DFT results

r2SCAN+U+rVV10 predicts that ordered TiBr0.5Cl1.5 (space group Pmn21) has an in-plane effective mass of holes of 6.6 m₀, an effective hole mass for density of states calculations of 11 m₀, a Nv at 300 K of 8.6e+20 cm⁻³, a ΔE to next VB (same spin) of 0.00 eV and a separation of the valence-band edges of the two spin channels of 0.06 eV.
r2SCAN+rVV10 gives Cl4Np (space group C2/m) an in-plane effective mass of holes of 5.1 m₀, an effective hole mass for density of states calculations of 5.3 m₀, a Nv at 300 K of 3.1e+20 cm⁻³, a ΔE to next VB (same spin) of 0.04 eV and a separation of the valence-band edges of the two spin channels of 0.47 eV.
r2SCAN+rVV10 predicts that PbIn2NpCl8 (space group P2/m) has an in-plane effective mass of holes of 1.7 m₀, an effective hole mass for density of states calculations of 2.7 m₀, a Nv at 300 K of 1.1e+20 cm⁻³, a ΔE to next VB (same spin) of 0.06 eV and a separation of the valence-band edges of the two spin channels of 0.06 eV.
r2SCAN+rVV10 gives AuF6Ir (space group P-1) an in-plane effective mass of holes of 2.7 m₀, an effective hole mass for density of states calculations of 8.9 m₀, a Nv at 300 K of 6.7e+20 cm⁻³, a ΔE to next VB (same spin) of 0.22 eV and a separation of the valence-band edges of the two spin channels of 0.01 eV.
r2SCAN+rVV10 gives C6H10MnN8O (space group P-1) an in-plane effective mass of holes of 2.1 m₀, an effective hole mass for density of states calculations of 3.9 m₀, a Nv at 300 K of 2e+20 cm⁻³, a ΔE to next VB (same spin) of 0.20 eV and a separation of the valence-band edges of the two spin channels of 0.12 eV.
r2SCAN+rVV10 gives I2PaTe (space group Cm) an in-plane effective mass of holes of 1.1 m₀, an effective hole mass for density of states calculations of 2.1 m₀, a Nv at 300 K of 7.8e+19 cm⁻³, a ΔE to next VB (same spin) of 0.99 eV and a separation of the valence-band edges of the two spin channels of 0.56 eV.
r2SCAN+U+rVV10 gives I6Sn2V (space group C2/m) an in-plane effective mass of holes of 1.2 m₀, an effective hole mass for density of states calculations of 0.63 m₀, a Nv at 300 K of 1.3e+19 cm⁻³, a ΔE to next VB (same spin) of 0.48 eV and a separation of the valence-band edges of the two spin channels of 0.23 eV.
r2SCAN+rVV10 predicts that C24H16Cu4N30 (space group P-1) has an in-plane effective mass of holes of 22 m₀, an effective hole mass for density of states calculations of 7.5 m₀, a Nv at 300 K of 5.2e+20 cm⁻³, a ΔE to next VB (same spin) of 0.23 eV and a separation of the valence-band edges of the two spin channels of 0.26 eV.
r2SCAN+rVV10 predicts that Br8Li3Np (space group C2/m) has an in-plane effective mass of holes of 6.1 m₀, an effective hole mass for density of states calculations of 8.5 m₀, a Nv at 300 K of 6.2e+20 cm⁻³, a ΔE to next VB (same spin) of 0.00 eV and a separation of the valence-band edges of the two spin channels of 0.00 eV.
r2SCAN+U+rVV10 gives Cl12MgMn5 (space group C2/m) an in-plane effective mass of holes of 2.0 m₀, an effective hole mass for density of states calculations of 3.8 m₀, a Nv at 300 K of 1.8e+20 cm⁻³, a ΔE to next VB (same spin) of 0.00 eV and a separation of the valence-band edges of the two spin channels of 0.12 eV.
r2SCAN+U+rVV10 predicts that Cl6FeMn (space group C2/m) has an in-plane effective mass of holes of 1.0 m₀, an effective hole mass for density of states calculations of 2.2 m₀, a Nv at 300 K of 8.2e+19 cm⁻³, a ΔE to next VB (same spin) of 0.37 eV and a separation of the valence-band edges of the two spin channels of 0.17 eV.
r2SCAN+rVV10 gives BrCr2IS2 (space group Pmm2) an in-plane effective mass of holes of 0.97 m₀, an effective hole mass for density of states calculations of 1.2 m₀, a Nv at 300 K of 3.2e+19 cm⁻³, a ΔE to next VB (same spin) of 0.06 eV and a separation of the valence-band edges of the two spin channels of 0.15 eV.
r2SCAN+U+rVV10 gives Cl2CrFeO2 (space group Pmm2) an in-plane effective mass of holes of 0.91 m₀, an effective hole mass for density of states calculations of 2.5 m₀, a Nv at 300 K of 1e+20 cm⁻³, a ΔE to next VB (same spin) of 0.38 eV and a separation of the valence-band edges of the two spin channels of 0.91 eV.
r2SCAN+rVV10 gives C8H12CuN2O8S2 (space group P21/c) an in-plane effective mass of holes of 6.3 m₀, an effective hole mass for density of states calculations of 7.6 m₀, a Nv at 300 K of 5.3e+20 cm⁻³, a ΔE to next VB (same spin) of 0.00 eV and a separation of the valence-band edges of the two spin channels of 0.18 eV.
r2SCAN+U+rVV10 gives PbMn5Br12 (space group C2/m) an in-plane effective mass of holes of 2.3 m₀, an effective hole mass for density of states calculations of 4.1 m₀, a Nv at 300 K of 2.1e+20 cm⁻³, a ΔE to next VB (same spin) of 0.01 eV and a separation of the valence-band edges of the two spin channels of 0.09 eV.
r2SCAN+U+rVV10 predicts that AlCl6Mn (space group C2) has an in-plane effective mass of holes of 3.8 m₀, an effective hole mass for density of states calculations of 2.8 m₀, a Nv at 300 K of 1.1e+20 cm⁻³, a ΔE to next VB (same spin) of 0.80 eV and a separation of the valence-band edges of the two spin channels of 0.93 eV.
r2SCAN+U+rVV10 predicts that V2WBr12 (space group C2/m) has an in-plane effective mass of holes of 1.9 m₀, an effective hole mass for density of states calculations of 1.2 m₀, a Nv at 300 K of 3.2e+19 cm⁻³, a ΔE to next VB (same spin) of 0.26 eV and a separation of the valence-band edges of the two spin channels of 0.35 eV.
r2SCAN+rVV10 gives Br2PaS2 (space group C2/m) an in-plane effective mass of holes of 3.4 m₀, an effective hole mass for density of states calculations of 5.2 m₀, a Nv at 300 K of 3e+20 cm⁻³, a ΔE to next VB (same spin) of 0.45 eV and a separation of the valence-band edges of the two spin channels of 1.81 eV.
r2SCAN+U+rVV10 gives CdMn5Cl12 (space group C2/m) an in-plane effective mass of holes of 2.0 m₀, an effective hole mass for density of states calculations of 4.0 m₀, a Nv at 300 K of 2e+20 cm⁻³, a ΔE to next VB (same spin) of 0.00 eV and a separation of the valence-band edges of the two spin channels of 0.09 eV.
r2SCAN+rVV10 predicts that C4H6CuN8 (space group P21/c) has an in-plane effective mass of holes of 13 m₀, an effective hole mass for density of states calculations of 8.3 m₀, a Nv at 300 K of 6e+20 cm⁻³, a ΔE to next VB (same spin) of 0.00 eV and a separation of the valence-band edges of the two spin channels of 0.19 eV.
r2SCAN predicts that RbPdH2F8 (space group P-1) has an in-plane effective mass of holes of 7.6 m₀, an effective hole mass for density of states calculations of 7.5 m₀, a Nv at 300 K of 5.1e+20 cm⁻³, a ΔE to next VB (same spin) of 0.01 eV and a separation of the valence-band edges of the two spin channels of 0.16 eV.
r2SCAN+U+rVV10 gives alpha-O4TeV (space group P21/c) an in-plane effective mass of holes of 4.1 m₀, an effective hole mass for density of states calculations of 6.8 m₀, a Nv at 300 K of 4.4e+20 cm⁻³, a ΔE to next VB (same spin) of 0.00 eV and a separation of the valence-band edges of the two spin channels of 1.64 eV.
r2SCAN+U+rVV10 gives FeMgMn5O12 (space group P1) an in-plane effective mass of holes of 31 m₀, an effective hole mass for density of states calculations of 17 m₀, a Nv at 300 K of 1.8e+21 cm⁻³, a ΔE to next VB (same spin) of 0.88 eV and a separation of the valence-band edges of the two spin channels of 0.92 eV.
r2SCAN+rVV10 gives Cl2F2U (space group C2/m) an in-plane effective mass of holes of 15 m₀, an effective hole mass for density of states calculations of 8.7 m₀, a Nv at 300 K of 6.4e+20 cm⁻³, a ΔE to next VB (same spin) of 0.00 eV and a separation of the valence-band edges of the two spin channels of 2.19 eV.